DFT results

When trigonal FeWTe2 (P3m1) is calculated with r2SCAN+rVV10, the modulus of the Fe atomic spin moment with SO coupling is 0.36 Bohr magnetons.
When orthorhombic CoMnTe (Cmcm) is calculated with r2SCAN+rVV10, the modulus of the Co atomic spin moment with SO coupling is 0.89 Bohr magnetons and the modulus of the Mn atomic spin moment with SO coupling is 3.46 Bohr magnetons.
We ran r2SCAN+U on perovskite CrPuO3 and found that its modulus of the Cr atomic spin moment with SO coupling is 2.35 Bohr magnetons, its modulus of the Pu atomic spin moment with SO coupling is 4.26 Bohr magnetons and its total spin mag. moment incl. SO coupling is 4.85 μB per formula unit.
When monoclinic KTl2ReBr8 (P2/m) is calculated with r2SCAN+rVV10, the modulus of the Re atomic spin moment with SO coupling is 1.53 Bohr magnetons and the total spin mag. moment incl. SO coupling is 1.95 μB per formula unit.
When monoclinic Bi2NiF8 (C2/m) is calculated with r2SCAN+U+rVV10, the modulus of the Ni atomic spin moment with SO coupling is 1.75 Bohr magnetons.
We ran r2SCAN+U+rVV10 on monoclinic Tl2CoBr2F2 (C2/m) and found that its modulus of the Co atomic spin moment with SO coupling is 2.53 Bohr magnetons.
When monoclinic Ag2IrF8 (C2/m) is calculated with r2SCAN+rVV10, the modulus of the Ag atomic spin moment with SO coupling is 0.02 Bohr magnetons, the modulus of the Ir atomic spin moment with SO coupling is 0.67 Bohr magnetons, the modulus of the F atomic spin moment with SO coupling is 0.06 Bohr magnetons and the total spin mag. moment incl. SO coupling is 1.53 μB per formula unit.
When GdSeI (Pmmn) is calculated with r2SCAN+rVV10, the modulus of the Gd atomic spin moment with SO coupling is 6.96 Bohr magnetons.
When rhombohedral Sr2NiPt (R3m) is calculated with r2SCAN+rVV10, the modulus of the Ni atomic spin moment with SO coupling is 0.28 Bohr magnetons.
We ran r2SCAN on cubic quadruple perovskite BiMn7O12 and found that its modulus of the Mn atomic spin moment with SO coupling is 3.40 Bohr magnetons and its total spin mag. moment incl. SO coupling is 27.98 μB per formula unit.
We ran r2SCAN+U on orthorhombic VWO4 (Cmmm) and found that its modulus of the V atomic spin moment with SO coupling is 1.55 Bohr magnetons, its modulus of the W atomic spin moment with SO coupling is 0.49 Bohr magnetons and its total spin mag. moment incl. SO coupling is 2.98 μB per formula unit.
We ran r2SCAN+rVV10 on monoclinic PuTeCl (P2_1/m) and found that its modulus of the Pu atomic spin moment with SO coupling is 4.64 Bohr magnetons.
We ran r2SCAN+rVV10 on monoclinic PtV2S6 (C2/m) and found that its modulus of the V atomic spin moment with SO coupling is 1.07 Bohr magnetons.
We ran r2SCAN on ZrCoIrIn (F-43m) and found that its modulus of the Co atomic spin moment with SO coupling is 1.61 Bohr magnetons.
We ran r2SCAN+rVV10 on monoclinic NiTeF2 (P2/c) and found that its modulus of the Ni atomic spin moment with SO coupling is 1.71 Bohr magnetons and its total spin mag. moment incl. SO coupling is 1.98 μB per formula unit.
When orthorhombic NbCoRuPt (Pmmm) is calculated with r2SCAN, the modulus of the Co atomic spin moment with SO coupling is 1.63 Bohr magnetons.